[HSE06 hybrid DFT] FNbO₃Tl₂ [I4mm], uniaxial strain ∥ [100]: -1%: calculated Eg = 2.91 eV